{"formula": "MnVP2O8F2", "sg": "P-1", "case": "neutral P vacancy, 28-atom cell", "xc": "r²SCAN", "remark": "doubtful", "average outward displacement of the defect's nearest neighbors [Å]": 0.278, "maximum host-atom displacement Δr_max [Å]": 0.561}
{"formula": "intermetallic IrAu₂Zn₅", "sg": "C2/m, monoclinic", "case": "neutral V_Zn defect (next to 4 Ir and 8 Zn), cell size N_atoms = 32", "xc": "r²SCAN", "average outward displacement of the defect's nearest neighbors [Å]": -0.101, "maximum host-atom displacement Δr_max [Å]": 0.313}
{"formula": "La₈P₃NTe₄", "sg": "R3̄m, rhombohedral", "case": "neutral V_La defect (next to 3 P and 3 Te), cell size N_atoms = 32", "xc": "r²SCAN", "average outward displacement of the defect's nearest neighbors [Å]": 0.001, "maximum host-atom displacement Δr_max [Å]": 0.148}
{"formula": "Pd₂SnTe₃Se₃", "sg": "Cm, monoclinic", "case": "neutral V_Te defect (5-fold site), cell size N_atoms = 27", "xc": "GGA-PBEsol", "average outward displacement of the defect's nearest neighbors [Å]": 0.044, "maximum host-atom displacement Δr_max [Å]": 0.223}